Simulation summary

## SrTiO [No. 129]
r²SCAN results
volume per atom: 17.5 Å³ per atom